Relaxed structures from a DFT study of these cases:
- an O vacancy with added 2 F near the interface of SiO2 on Si0.5Ge0.5(001) strained to Si
- an O vacancy near the interface of SiO2 on Si0.5Ge0.5(001) strained to Si

They can include metastable forms and reference structures, such as a clean host or a free molecule. Learned potentials proposed many of the starting structures, and made any amorphous part.

A periodic cell (F2Ge44H6O68Si89, charge +1, net moment 1 μB), relaxed in r2SCAN:
209
Lattice="10.8886 0 0 0 10.8886 0 0.5626 0.159 30.5215" pbc="T T T"
O 2.852 8.169 0.142
O 8.369 2.674 0.254
Si 4.388 4.146 0.609
Si 1.684 7.087 0.574
Si 3.925 9.331 0.618
Si 1.306 1.24 0.687
Si 7.485 7.353 0.745
Si 9.126 9.108 0.728
Si 7.275 1.544 0.751
Si 9.442 3.789 0.826
Si 2.797 5.401 1.865
Ge 5.611 8.236 1.937
Ge 5.705 2.8 2.038
Si 8.299 5.502 1.986
Ge 0.124 8.235 1.953
Si 2.8 10.889 1.998
Si 8.276 10.825 2.115
Ge 0.103 2.639 2.166
Ge 4.196 6.774 3.298
Ge 4.207 1.396 3.352
Si 1.525 4.091 3.384
Ge 9.699 6.798 3.415
Si 1.477 9.56 3.411
Ge 9.616 1.276 3.547
Si 7.006 4.164 3.454
Si 6.87 9.56 3.475
Si 2.864 8.188 4.742
Si 2.878 2.774 4.792
Ge 0.161 5.407 4.845
Ge 5.55 5.445 4.829
Si 8.297 8.198 4.796
Si 8.309 2.776 4.853
Ge 0.14 10.816 4.927
Ge 5.523 10.908 4.868
Ge 1.539 1.39 6.221
Ge 6.952 1.405 6.241
Si 4.189 4.097 6.23
Si 9.654 4.081 6.249
Ge 1.551 6.83 6.204
Ge 6.964 6.831 6.22
Si 4.145 9.525 6.212
Si 9.605 9.495 6.265
Si 2.857 5.44 7.636
Si 8.294 5.42 7.631
Ge 5.564 8.225 7.636
Si 2.836 10.869 7.64
Si 8.284 10.878 7.643
Ge 0.147 2.755 7.667
Ge 5.578 2.786 7.667
Ge 0.141 8.182 7.654
Ge 4.175 1.376 9.025
Si 1.537 4.101 9.042
Ge 9.636 6.783 9.039
Si 6.941 9.563 9.044
Ge 9.623 1.361 9.061
Si 6.979 4.108 9.069
Ge 4.184 6.825 9.05
Si 1.504 9.546 9.054
Si 8.281 8.189 10.407
Si 2.879 2.779 10.453
Si 8.299 2.756 10.491
Ge 5.579 5.438 10.472
Ge 11.025 5.396 10.463
Si 2.852 8.227 10.467
Ge 5.559 10.908 10.46
Ge 11.019 10.872 10.49
Ge 1.534 6.794 11.845
Si 9.58 9.512 11.815
Ge 1.557 1.402 11.855
Ge 6.903 1.418 11.905
Si 4.217 4.091 11.883
Si 9.667 4.064 11.889
Ge 6.964 6.839 11.864
Si 4.183 9.587 11.863
Si 8.279 5.393 13.239
Ge 10.946 8.142 13.194
Si 8.217 10.823 13.211
Ge 11.085 2.754 13.318
Si 2.908 5.443 13.274
Ge 5.578 8.268 13.258
Si 2.899 10.952 13.3
Ge 5.543 2.81 13.413
Ge 9.592 1.281 14.54
Si 1.47 9.523 14.466
Ge 9.558 6.778 14.646
Si 1.623 4.121 14.705
Ge 4.232 6.877 14.674
Si 6.912 9.572 14.732
Si 6.995 4.172 14.776
Ge 4.16 1.422 14.889
Si 10.97 10.732 15.833
Si 2.78 8.302 15.922
Si 8.338 2.663 16.021
Ge 10.999 5.418 15.991
Si 8.261 8.176 16.063
Ge 5.765 5.732 16.174
Si 3.035 3.034 16.335
Ge 5.637 10.938 16.273
O 1.084 0.898 16.587
Si 10.072 3.636 17.228
Si 1.575 6.782 17.203
Si 9.53 9.634 17.303
Si 3.992 9.615 17.404
Si 7.438 1.104 17.544
Si 4.621 4.259 17.522
F 2.753 5.73 17.494
Si 0.768 2.008 17.73
O 2.251 2.681 17.776
Ge 6.983 7.135 17.807
O 8.498 10.789 17.79
O 5.842 3.263 17.971
H 3.092 10.546 18.143
H 9.726 4.076 18.586
O 1.113 7.227 18.686
O 10.026 8.924 18.69
Si 5.379 8.527 18.902
O 11.14 1.205 19.031
F 4.215 4.757 18.991
O 7.385 1.735 19.066
Si 6.687 3.167 19.36
O 7.725 4.405 19.529
O 9.645 6.401 19.523
Si 10.667 7.664 19.48
Si 8.073 5.988 19.698
O 6.005 9.819 19.723
O 4.765 7.526 20.045
Si 10.92 1.248 20.634
O 5.774 3.135 20.668
O 11.117 8.142 20.95
O 9.351 1.196 21.055
O 0.679 2.632 21.118
O 4.684 0.798 21.18
O 7.742 6.375 21.246
Si 5.671 10.411 21.206
O 0.725 10.793 21.239
O 3.256 2.971 21.454
Si 4.723 2.358 21.616
Si 4.564 7.687 21.651
O 1.598 4.99 21.869
Si 10.968 9.453 21.89
O 7.051 10.895 21.871
Si 1.792 3.369 22.02
O 3.038 7.297 22.001
O 4.932 9.224 22.034
Si 8.614 0.229 22.134
O 9.374 9.688 22.097
O 5.521 6.701 22.493
Si 7.017 6.136 22.682
Si 2.326 6.089 22.807
O 5.268 2.54 23.132
O 7.005 4.565 23.096
O 0.798 9.191 23.303
O 1.528 2.837 23.52
O 8.786 0.886 23.591
O 3.466 5.253 23.595
O 1.33 6.699 23.918
O 7.707 6.971 23.885
Si 6.219 3.491 24.033
H 1.968 3.248 24.272
Si 0.667 8.069 24.456
O 10.019 7.763 24.761
O 7.216 2.547 24.883
Si 8.094 1.195 25.005
O 5.332 4.317 25.111
Si 3.928 5.104 25.124
Si 8.589 7.225 25.215
O 7.172 10.809 25.443
O 2.751 4.202 25.794
O 4.074 6.549 25.821
O 1.363 8.601 25.797
O 8.738 5.818 26.025
O 9.298 1.449 26.054
O 7.956 8.364 26.189
O 5.433 8.829 26.204
Si 6.877 9.55 26.424
H 2.832 10.589 26.365
O 0.77 2.676 26.65
Si 4.552 7.653 26.906
Si 2.152 9.424 26.939
Si 10.167 2.24 27.15
Si 2.047 3.559 27.095
O 9.391 3.624 27.511
Si 8.991 5.2 27.498
O 3.256 8.382 27.556
O 3.142 2.622 27.826
O 5.311 4.17 27.909
O 6.914 10.16 27.936
O 5.428 6.851 28.021
O 1.639 4.769 28.079
O 1.109 9.944 28.071
O 5.411 1.471 28.246
O 10.204 6.052 28.195
O 7.627 5.366 28.346
O 10.375 1.195 28.384
Si 4.589 2.837 28.502
Si 6.04 5.463 28.588
Si 6.168 0.24 28.988
Si 0.601 5.538 29.041
Si 11.029 10.763 29.07
O 9.905 9.751 29.678
O 1.425 6.727 29.77
H 7.742 7.283 29.838
O 5.09 10.241 29.82
O 7.256 0.913 29.975
O 4.427 3.141 30.093
O 10.926 4.483 30.122
H 2.43 2.289 30.196
O 5.761 5.393 30.197
O 0.945 0.315 30.403

A periodic cell (F2Ge44H6O68Si89, charge +1, net moment 1 μB), relaxed in r2SCAN:
209
Lattice="10.8886 0 0 0 10.8886 0 0.5626 0.159 30.5215" pbc="T T T"
O 2.853 8.168 0.134
O 8.371 2.676 0.25
Si 4.386 4.154 0.613
Si 1.681 7.091 0.569
Si 3.927 9.329 0.61
Si 1.304 1.238 0.684
Si 7.275 1.548 0.747
Si 7.487 7.35 0.737
Si 9.124 9.107 0.721
Si 9.444 3.79 0.824
Si 2.794 5.404 1.861
Ge 0.124 8.239 1.948
Ge 5.613 8.233 1.926
Ge 5.708 2.804 2.034
Si 8.304 5.503 1.981
Si 2.803 10.887 1.989
Si 8.276 10.825 2.106
Ge 0.108 2.64 2.16
Ge 4.211 1.394 3.341
Ge 4.201 6.772 3.288
Si 1.528 4.09 3.378
Si 7.014 4.163 3.447
Ge 9.705 6.797 3.409
Si 1.482 9.558 3.405
Ge 9.621 1.273 3.536
Si 6.873 9.556 3.464
Si 2.87 8.183 4.732
Si 2.882 2.77 4.78
Si 8.316 2.771 4.841
Ge 0.166 5.403 4.838
Ge 5.556 5.443 4.817
Si 8.3 8.196 4.785
Ge 0.144 10.814 4.917
Ge 5.526 10.904 4.855
Ge 1.545 1.385 6.209
Ge 6.959 1.398 6.224
Si 4.198 4.089 6.213
Si 9.661 4.074 6.238
Ge 1.563 6.821 6.194
Ge 6.971 6.827 6.209
Si 4.152 9.518 6.2
Si 9.61 9.492 6.252
Ge 5.584 2.777 7.646
Si 2.873 5.429 7.624
Si 8.3 5.413 7.615
Ge 0.148 8.175 7.632
Ge 5.571 8.219 7.625
Si 2.841 10.86 7.623
Si 8.288 10.875 7.63
Ge 0.154 2.748 7.657
Ge 4.186 1.362 9.003
Ge 9.628 1.356 9.05
Si 1.556 4.087 9.027
Si 6.982 4.098 9.045
Ge 4.2 6.812 9.042
Ge 9.65 6.773 9.017
Si 1.508 9.535 9.033
Si 6.948 9.558 9.031
Si 2.89 2.753 10.435
Ge 11.051 5.393 10.436
Si 2.853 8.212 10.445
Si 8.298 8.182 10.381
Ge 5.561 10.897 10.447
Si 8.298 2.755 10.471
Ge 5.598 5.423 10.463
Ge 11.02 10.854 10.469
Ge 1.566 1.365 11.831
Si 9.684 4.07 11.848
Ge 1.539 6.792 11.841
Ge 7 6.829 11.841
Si 9.592 9.49 11.805
Si 4.177 9.566 11.84
Ge 6.906 1.412 11.883
Si 4.226 4.069 11.858
Si 2.912 5.417 13.247
Si 8.368 5.438 13.225
Ge 10.957 8.135 13.212
Ge 5.583 8.239 13.21
Si 8.217 10.803 13.178
Ge 11.073 2.727 13.256
Si 2.871 10.893 13.295
Ge 5.551 2.801 13.394
Ge 9.626 1.234 14.491
Si 1.47 9.466 14.541
Si 1.567 4.112 14.641
Ge 4.255 6.842 14.633
Si 7.082 4.182 14.679
Ge 9.617 6.8 14.737
Si 6.912 9.534 14.679
Ge 4.126 1.378 14.827
Si 8.397 2.649 15.932
Si 10.952 10.726 15.876
Si 2.811 8.193 15.955
Ge 11.079 5.4 16.073
Ge 5.862 5.761 16.091
Si 8.259 8.235 16.101
Si 2.923 3.004 16.231
Ge 5.626 10.882 16.186
O 1.061 0.934 16.578
F 5.734 2.817 16.655
Si 4.758 4.05 17.142
Si 10.045 3.627 17.238
Si 7.34 1.185 17.445
Si 1.712 6.679 17.352
Si 3.987 9.602 17.367
Si 9.443 9.755 17.387
Si 0.754 2.026 17.744
O 2.223 2.735 17.73
Ge 6.947 7.175 17.816
F 2.892 5.728 17.917
O 8.434 10.938 17.909
H 3.059 10.56 18.035
H 9.584 4.053 18.566
O 5.096 3.994 18.732
O 1.058 7.307 18.688
O 9.937 8.991 18.75
O 6.927 1.992 18.813
Si 5.328 8.555 18.917
O 11.192 1.192 19.05
Si 6.403 3.371 19.487
O 7.608 4.464 19.531
O 9.603 6.431 19.511
Si 10.607 7.712 19.491
Si 8.028 6.029 19.715
O 5.914 9.858 19.747
O 4.737 7.528 20.055
Si 10.931 1.244 20.645
O 9.344 1.192 21.013
O 5.902 3.063 20.969
O 11.052 8.162 20.974
O 0.696 2.621 21.142
O 4.646 0.78 21.349
O 7.75 6.375 21.286
Si 5.644 10.405 21.259
O 0.722 10.796 21.275
O 3.284 2.986 21.531
Si 4.555 7.665 21.667
Si 4.725 2.336 21.799
O 1.597 4.98 21.892
Si 10.955 9.464 21.933
O 7.054 10.885 21.852
O 3.025 7.288 22.019
Si 8.602 0.274 22.138
Si 1.796 3.361 22.058
O 4.953 9.185 22.081
O 9.377 9.742 22.193
O 5.5 6.648 22.481
Si 7.005 6.119 22.712
Si 2.32 6.08 22.832
O 7 4.556 23.16
O 5.198 2.537 23.338
O 0.815 9.176 23.326
O 8.722 1.017 23.559
O 1.512 2.834 23.556
O 3.466 5.252 23.622
O 1.324 6.683 23.945
O 7.664 6.985 23.91
Si 6.211 3.521 24.14
H 1.976 3.226 24.303
Si 0.658 8.054 24.477
O 10.002 7.754 24.742
Si 8.088 1.23 25.02
O 7.208 2.589 25.004
O 5.354 4.414 25.186
Si 3.917 5.139 25.157
Si 8.575 7.231 25.222
O 7.191 10.814 25.422
O 2.759 4.204 25.812
O 4.013 6.596 25.836
O 1.333 8.573 25.834
O 9.322 1.437 26.045
O 8.727 5.822 26.027
O 7.966 8.377 26.201
O 5.442 8.841 26.196
H 2.786 10.597 26.313
Si 6.885 9.565 26.416
O 0.768 2.684 26.66
Si 4.544 7.685 26.911
Si 2.136 9.439 26.936
Si 2.044 3.565 27.108
Si 10.165 2.244 27.151
O 9.376 3.623 27.503
Si 8.978 5.199 27.498
O 3.267 8.439 27.569
O 3.129 2.622 27.844
O 5.29 4.178 27.922
O 6.917 10.183 27.922
O 5.419 6.861 28.013
O 1.636 4.783 28.081
O 1.107 9.974 28.072
O 5.402 1.479 28.25
O 10.19 6.05 28.197
O 7.612 5.365 28.344
O 10.363 1.208 28.394
Si 4.579 2.842 28.515
Si 6.026 5.473 28.588
Si 6.166 0.249 28.985
Si 0.593 5.545 29.041
Si 11.018 10.774 29.074
O 9.899 9.75 29.67
O 1.413 6.739 29.767
H 7.748 7.278 29.83
O 5.097 10.238 29.812
O 7.255 0.921 29.97
O 4.423 3.142 30.106
O 10.927 4.484 30.12
H 2.425 2.275 30.182
O 5.75 5.407 30.197
O 0.924 0.318 30.416

A periodic cell (F2Ge44H6O68Si89), relaxed in r2SCAN:
209
Lattice="10.8886 0 0 0 10.8886 0 0.5626 0.159 30.5215" pbc="T T T"
O 2.865 8.153 0.14
O 8.383 2.663 0.254
Si 4.391 4.146 0.633
Si 1.693 7.078 0.59
Si 3.932 9.317 0.63
Si 1.316 1.233 0.71
Si 9.137 9.101 0.735
Si 7.281 1.545 0.765
Si 9.456 3.775 0.838
Si 7.501 7.345 0.751
Si 2.796 5.389 1.875
Ge 5.621 8.222 1.939
Ge 5.717 2.799 2.049
Si 8.314 5.49 1.987
Ge 0.135 8.227 1.959
Si 2.806 10.869 2.008
Si 8.276 10.814 2.112
Ge 0.105 2.624 2.182
Ge 4.205 6.757 3.305
Ge 4.217 1.382 3.358
Si 1.532 4.074 3.399
Ge 9.711 6.785 3.424
Si 1.486 9.543 3.431
Si 7.022 4.155 3.469
Si 6.878 9.544 3.481
Ge 9.617 1.253 3.558
Si 2.874 8.165 4.741
Si 2.887 2.755 4.79
Ge 5.555 5.426 4.829
Si 8.304 8.182 4.792
Si 8.318 2.754 4.852
Ge 0.166 5.387 4.85
Ge 0.141 10.797 4.93
Ge 5.529 10.888 4.868
Ge 1.546 1.372 6.224
Ge 6.961 1.384 6.245
Si 4.195 4.074 6.236
Ge 1.566 6.806 6.212
Ge 6.972 6.813 6.221
Si 4.152 9.5 6.216
Si 9.66 4.055 6.255
Si 9.609 9.472 6.273
Si 2.866 5.41 7.639
Si 8.295 5.393 7.618
Ge 0.147 8.156 7.642
Ge 5.574 8.202 7.631
Si 2.836 10.841 7.626
Si 8.286 10.853 7.642
Ge 0.155 2.73 7.663
Ge 5.583 2.761 7.656
Ge 4.179 1.344 9.012
Si 1.543 4.069 9.05
Ge 9.644 6.751 9.027
Si 1.508 9.516 9.047
Ge 9.631 1.333 9.065
Si 6.982 4.08 9.062
Ge 4.201 6.796 9.056
Si 6.946 9.536 9.05
Si 2.88 2.728 10.439
Ge 11.027 5.367 10.45
Si 8.295 8.153 10.39
Ge 5.551 10.879 10.445
Si 8.301 2.735 10.474
Ge 5.596 5.404 10.469
Si 2.854 8.197 10.45
Ge 11.019 10.827 10.479
Ge 1.53 6.77 11.837
Si 9.588 9.463 11.816
Ge 1.56 1.343 11.854
Ge 6.911 1.38 11.881
Si 9.664 4.046 11.881
Si 4.213 4.052 11.859
Ge 7 6.801 11.864
Si 4.173 9.558 11.856
Si 2.9 5.4 13.239
Ge 10.954 8.103 13.211
Ge 5.59 8.237 13.206
Si 8.216 10.777 13.181
Ge 11.056 2.696 13.268
Si 8.328 5.388 13.272
Si 2.869 10.875 13.32
Ge 5.553 2.782 13.368
Ge 9.584 1.228 14.514
Si 1.592 4.059 14.639
Ge 4.261 6.826 14.608
Si 1.451 9.441 14.552
Si 7.016 4.121 14.735
Ge 9.619 6.764 14.744
Si 6.919 9.513 14.696
Ge 4.185 1.366 14.831
Si 2.828 8.174 15.941
Si 10.937 10.719 15.862
Si 8.333 2.603 15.988
Ge 11.068 5.316 16.067
Ge 5.836 5.739 16.112
Si 8.268 8.2 16.111
Si 2.992 2.954 16.215
Ge 5.626 10.864 16.205
O 1.071 0.909 16.563
Si 10.02 3.568 17.269
Si 4.37 4.449 17.315
Si 1.697 6.642 17.289
Si 3.99 9.571 17.378
Si 9.468 9.717 17.376
Si 7.318 1.113 17.507
Si 0.779 1.997 17.735
O 2.261 2.688 17.709
F 6.996 3.936 17.671
Ge 6.988 7.13 17.843
F 3.009 5.613 17.872
O 8.428 10.862 17.935
H 3.05 10.507 18.058
H 9.564 4.018 18.596
O 1.145 7.174 18.708
O 10.062 8.937 18.693
O 6.814 1.874 18.846
O 4.896 3.987 18.754
Si 5.366 8.528 18.905
O 11.238 1.165 19.049
Si 6.442 3.459 19.252
Si 10.691 7.669 19.488
O 9.66 6.421 19.555
O 5.959 9.83 19.723
O 7.633 4.5 19.835
Si 8.081 6.038 19.81
O 4.74 7.515 20.042
Si 10.957 1.241 20.642
O 5.889 3.111 20.778
O 11.164 8.168 20.944
O 9.369 1.17 20.996
O 0.698 2.632 21.131
Si 5.663 10.42 21.215
O 4.682 0.802 21.267
O 7.819 6.566 21.343
O 0.76 10.807 21.291
O 3.293 2.986 21.458
Si 4.779 2.385 21.644
Si 4.565 7.682 21.654
O 7.075 10.861 21.84
O 1.62 4.981 21.875
Si 10.996 9.458 21.912
Si 1.829 3.359 22.025
O 3.039 7.292 22.016
O 4.941 9.213 22.038
Si 8.627 0.233 22.105
O 9.405 9.698 22.113
O 5.517 6.683 22.482
Si 7.035 6.191 22.721
Si 2.337 6.078 22.823
O 7.053 4.615 23.121
O 5.257 2.583 23.193
O 0.815 9.173 23.327
O 1.561 2.828 23.527
O 8.78 0.924 23.551
O 3.48 5.251 23.615
O 1.331 6.678 23.93
Si 6.251 3.534 24.041
O 7.638 7.028 23.972
H 2.044 3.208 24.268
Si 0.667 8.045 24.473
O 10.014 7.742 24.75
O 7.247 2.58 24.89
Si 8.113 1.218 24.983
O 5.385 4.377 25.13
Si 3.958 5.117 25.141
Si 8.585 7.248 25.259
O 7.201 10.826 25.433
O 2.799 4.193 25.814
O 4.07 6.573 25.826
O 1.354 8.56 25.825
O 9.333 1.454 26.019
O 8.733 5.837 26.059
O 8.01 8.408 26.242
O 5.474 8.831 26.197
H 2.803 10.581 26.319
Si 6.904 9.578 26.432
O 0.784 2.687 26.643
Si 4.577 7.669 26.905
Si 2.154 9.42 26.936
Si 10.182 2.24 27.136
Si 2.057 3.568 27.102
O 9.396 3.619 27.502
Si 8.987 5.192 27.52
O 3.289 8.414 27.553
O 3.126 2.624 27.861
O 5.288 4.176 27.921
O 6.916 10.193 27.937
O 5.447 6.854 28.016
O 1.633 4.789 28.064
O 1.121 9.947 28.072
O 10.192 6.042 28.23
O 5.396 1.473 28.255
O 10.382 1.187 28.363
O 7.619 5.335 28.365
Si 4.58 2.84 28.525
Si 6.033 5.461 28.602
Si 6.162 0.251 29.004
Si 0.604 5.531 29.058
Si 11.038 10.765 29.071
O 9.919 9.751 29.681
O 1.428 6.721 29.782
H 7.756 7.275 29.844
O 5.097 10.235 29.829
O 7.251 0.929 29.981
O 4.44 3.137 30.114
O 10.951 4.456 30.129
H 2.454 2.293 30.237
O 5.747 5.401 30.206
O 0.956 0.33 30.394

A periodic cell (F2Ge44H6O68Si89), relaxed in r2SCAN:
209
Lattice="10.8886 0 0 0 10.8886 0 0.5626 0.159 30.5215" pbc="T T T"
O 2.873 8.157 0.139
O 8.388 2.667 0.255
Si 4.405 4.145 0.638
Si 1.701 7.084 0.591
Si 3.943 9.319 0.63
Si 1.327 1.238 0.71
Si 9.146 9.101 0.746
Si 7.292 1.544 0.767
Si 9.458 3.781 0.842
Si 7.509 7.348 0.756
Si 2.808 5.394 1.872
Ge 5.631 8.227 1.941
Si 8.322 5.496 1.992
Ge 0.147 8.231 1.964
Si 2.821 10.877 2.004
Ge 5.731 2.799 2.052
Si 8.289 10.819 2.117
Ge 0.118 2.634 2.178
Ge 4.217 6.763 3.305
Ge 4.228 1.386 3.358
Si 1.544 4.082 3.398
Ge 9.722 6.79 3.426
Si 1.5 9.552 3.429
Si 7.035 4.16 3.47
Si 6.889 9.55 3.483
Ge 9.633 1.262 3.557
Si 2.888 8.175 4.738
Si 2.9 2.763 4.788
Ge 0.181 5.396 4.85
Ge 5.571 5.434 4.828
Si 8.317 8.19 4.792
Si 8.335 2.764 4.85
Ge 0.159 10.808 4.928
Ge 5.542 10.896 4.868
Ge 1.562 1.382 6.224
Ge 6.976 1.394 6.239
Si 4.212 4.08 6.23
Ge 1.581 6.817 6.208
Ge 6.987 6.823 6.222
Si 4.166 9.508 6.215
Si 9.676 4.065 6.255
Si 9.625 9.482 6.267
Si 2.887 5.422 7.626
Si 8.313 5.405 7.617
Ge 0.163 8.169 7.637
Ge 5.59 8.213 7.63
Si 2.853 10.852 7.625
Si 8.303 10.867 7.632
Ge 0.172 2.743 7.663
Ge 5.6 2.769 7.652
Ge 4.201 1.351 9.012
Si 1.572 4.083 9.039
Ge 4.215 6.804 9.049
Ge 9.665 6.764 9.025
Si 1.522 9.529 9.043
Si 6.965 9.553 9.042
Ge 9.643 1.347 9.058
Si 6.997 4.091 9.056
Si 2.907 2.746 10.432
Ge 11.064 5.385 10.437
Si 2.87 8.206 10.441
Si 8.315 8.175 10.38
Ge 5.575 10.889 10.448
Si 8.315 2.748 10.469
Ge 5.611 5.415 10.463
Ge 11.033 10.846 10.47
Ge 1.582 1.359 11.834
Ge 1.553 6.789 11.842
Ge 7.016 6.822 11.842
Si 9.606 9.484 11.81
Si 4.192 9.558 11.845
Ge 6.923 1.405 11.887
Si 4.24 4.061 11.863
Si 9.699 4.061 11.853
Si 2.923 5.411 13.241
Si 8.381 5.431 13.22
Ge 10.974 8.131 13.21
Ge 5.6 8.232 13.204
Si 8.232 10.797 13.178
Ge 11.09 2.72 13.252
Si 2.885 10.884 13.29
Ge 5.565 2.794 13.39
Ge 9.644 1.227 14.493
Si 1.483 9.46 14.544
Si 1.581 4.107 14.641
Ge 4.27 6.835 14.629
Si 7.097 4.174 14.678
Ge 9.631 6.794 14.734
Si 6.924 9.526 14.68
Ge 4.14 1.37 14.827
Si 8.41 2.641 15.927
Si 10.967 10.717 15.877
Si 2.826 8.185 15.951
Ge 11.092 5.394 16.068
Ge 5.875 5.751 16.086
Si 8.274 8.227 16.097
Si 2.938 2.996 16.223
Ge 5.638 10.874 16.184
O 1.077 0.915 16.597
F 5.749 2.811 16.666
Si 4.769 4.045 17.138
Si 10.058 3.62 17.233
Si 1.724 6.672 17.344
Si 7.353 1.178 17.441
Si 4.001 9.592 17.368
Si 9.453 9.748 17.382
Si 0.769 2.024 17.743
O 2.238 2.731 17.728
Ge 6.959 7.168 17.811
F 2.9 5.722 17.925
O 8.447 10.932 17.913
H 3.075 10.544 18.047
H 9.598 4.043 18.564
O 5.106 3.989 18.733
O 1.068 7.304 18.682
O 6.941 1.984 18.816
O 9.944 8.988 18.755
Si 5.343 8.544 18.915
O 11.212 1.205 19.063
Si 6.414 3.364 19.482
O 7.619 4.458 19.538
O 9.615 6.424 19.516
Si 10.618 7.706 19.484
Si 8.037 6.026 19.71
O 5.93 9.844 19.756
O 4.754 7.519 20.062
Si 10.943 1.24 20.653
O 9.356 1.183 21.022
O 5.913 3.057 20.968
O 11.067 8.152 20.97
O 0.704 2.609 21.178
O 7.763 6.369 21.288
Si 5.658 10.395 21.262
O 0.732 10.787 21.278
O 4.662 0.772 21.355
O 3.297 2.975 21.541
Si 4.572 7.658 21.671
Si 4.742 2.329 21.8
O 1.612 4.968 21.913
Si 10.967 9.452 21.93
O 7.066 10.875 21.863
O 3.043 7.276 22.028
Si 8.615 0.261 22.143
Si 1.813 3.35 22.079
O 4.963 9.179 22.088
O 9.389 9.729 22.194
O 5.519 6.646 22.493
Si 7.024 6.115 22.715
Si 2.338 6.072 22.846
O 7.018 4.551 23.165
O 5.216 2.531 23.339
O 0.827 9.165 23.323
O 8.739 0.999 23.567
O 1.544 2.825 23.581
O 3.484 5.245 23.636
O 7.689 6.977 23.914
O 1.341 6.678 23.956
Si 6.229 3.514 24.143
H 2.007 3.224 24.325
Si 0.676 8.052 24.482
O 10.021 7.751 24.755
Si 8.108 1.222 25.028
O 7.228 2.581 25.003
O 5.373 4.403 25.192
Si 3.937 5.131 25.172
Si 8.592 7.225 25.232
O 7.208 10.81 25.436
O 2.779 4.198 25.828
O 4.037 6.59 25.845
O 1.358 8.579 25.831
O 9.346 1.435 26.046
O 8.745 5.819 26.037
O 7.98 8.373 26.206
O 5.458 8.836 26.211
H 2.812 10.592 26.331
Si 6.9 9.562 26.434
O 0.787 2.682 26.674
Si 4.562 7.677 26.927
Si 2.153 9.436 26.948
Si 2.063 3.562 27.129
Si 10.183 2.238 27.163
O 9.389 3.617 27.504
Si 8.996 5.194 27.511
O 3.28 8.428 27.576
O 3.148 2.619 27.86
O 5.308 4.171 27.931
O 6.934 10.179 27.937
O 5.436 6.851 28.023
O 1.653 4.784 28.093
O 1.116 9.968 28.073
O 10.21 6.042 28.205
O 5.417 1.468 28.255
O 7.627 5.36 28.35
O 10.375 1.198 28.398
Si 4.6 2.834 28.533
Si 6.042 5.464 28.606
Si 6.18 0.243 29.005
Si 0.609 5.54 29.062
Si 11.037 10.77 29.09
O 9.922 9.748 29.689
O 1.427 6.733 29.784
H 7.769 7.281 29.847
O 5.111 10.228 29.823
O 7.268 0.922 29.981
O 4.455 3.132 30.12
O 10.938 4.471 30.126
H 2.453 2.287 30.22
O 5.766 5.398 30.21
O 0.96 0.325 30.411
